{"formula": "Ti8CoAg3 intermetallic", "sg": "P4/mmm", "xc": "DFT-r2SCAN", "mean Bader charge (Ti) [e]": 0.64, "mean Bader charge (Co) [e]": -1.48, "mean Bader charge (Ag) [e]": -1.00}
{"formula": "SrMgAuSn2", "sg": "I-4m2", "xc": "DFT-r2SCAN", "mean Bader charge (Sr) [e]": 1.41, "mean Bader charge (Mg) [e]": 1.53, "mean Bader charge (Au) [e]": -1.10, "mean Bader charge (Sn) [e]": -0.92}
{"formula": "Mn3Ni12Ga intermetallic", "sg": "P4/mmm", "xc": "DFT-r2SCAN", "mean Bader charge (Mn) [e]": 0.68, "mean Bader charge (Ni) [e]": -0.21, "mean Bader charge (Ga) [e]": 0.44}
{"formula": "Sc3FeZn2 intermetallic", "sg": "P4/mmm", "xc": "DFT-r2SCAN", "mean Bader charge (Sc) [e]": 1.41, "mean Bader charge (Fe) [e]": -1.52, "mean Bader charge (Zn) [e]": -1.35}
{"formula": "Hg3SnSe2F6", "sg": "P-3m1", "xc": "r²SCAN+rVV10", "mean Bader charge (Hg) [e]": 0.64, "mean Bader charge (Sn) [e]": 2.83, "mean Bader charge (Se) [e]": -0.07, "mean Bader charge (F) [e]": -0.77}
{"formula": "Fr2AgScBr6", "sg": "Fm-3m", "xc": "r²SCAN+rVV10", "mean Bader charge (Fr) [e]": 0.87, "mean Bader charge (Ag) [e]": 0.57, "mean Bader charge (Sc) [e]": 1.91, "mean Bader charge (Br) [e]": -0.70}
{"formula": "Nb2Cr3Mn intermetallic", "sg": "R-3m", "xc": "DFT-r2SCAN", "mean Bader charge (Nb) [e]": 0.73, "mean Bader charge (Cr) [e]": -0.31, "mean Bader charge (Mn) [e]": -0.53}
{"formula": "C28H36N2O4S2", "sg": "P-1", "xc": "r²SCAN+rVV10", "mean Bader charge (C) [e]": 0.22, "mean Bader charge (H) [e]": 0.01, "mean Bader charge (O) [e]": -1.21, "mean Bader charge (N) [e]": -1.27, "mean Bader charge (S) [e]": 0.37}
{"formula": "Sc3SiN2", "sg": "P63/mmc", "xc": "DFT-r2SCAN", "mean Bader charge (Sc) [e]": 1.72, "mean Bader charge (Si) [e]": -1.28, "mean Bader charge (N) [e]": -1.93}
{"formula": "cesium chloride CsCl3", "sg": "Pnma", "xc": "r²SCAN+rVV10", "mean Bader charge (Cs) [e]": 0.88, "mean Bader charge (Cl) [e]": -0.29}
{"formula": "C14H18N2O5", "sg": "P-1", "xc": "r²SCAN+rVV10", "mean Bader charge (C) [e]": 0.38, "mean Bader charge (H) [e]": 0.20, "mean Bader charge (O) [e]": -1.24, "mean Bader charge (N) [e]": -1.33}
{"formula": "potassium lithium nickel bromide K2LiNiBr6", "sg": "R-3m", "xc": "r²SCAN+U+rVV10", "mean Bader charge (K) [e]": 0.88, "mean Bader charge (Li) [e]": 0.90, "mean Bader charge (Ni) [e]": 0.99, "mean Bader charge (Br) [e]": -0.61}
{"formula": "francium tantalum fluoride Fr2TaF7", "sg": "C2/c", "xc": "DFT-r2SCAN", "mean Bader charge (Fr) [e]": 0.96, "mean Bader charge (Ta) [e]": 3.28, "mean Bader charge (F) [e]": -0.74}
{"formula": "Ba2Ag3InGa4 intermetallic", "sg": "P-4m2", "xc": "DFT-r2SCAN", "mean Bader charge (Ba) [e]": 1.26, "mean Bader charge (Ag) [e]": -0.60, "mean Bader charge (In) [e]": -0.08, "mean Bader charge (Ga) [e]": -0.16}
{"formula": "Sc2Mg2AuHgZn2", "sg": "P-4m2", "xc": "DFT-r2SCAN", "mean Bader charge (Sc) [e]": 1.51, "mean Bader charge (Mg) [e]": 1.57, "mean Bader charge (Au) [e]": -2.26, "mean Bader charge (Hg) [e]": -1.90, "mean Bader charge (Zn) [e]": -1.00}
{"formula": "Ag9Si2O8(NO3)", "sg": "P1", "xc": "DFT-r2SCAN", "mean Bader charge (Ag) [e]": 0.62, "mean Bader charge (Si) [e]": 3.29, "mean Bader charge (N) [e]": 0.88, "mean Bader charge (O) [e]": -1.19}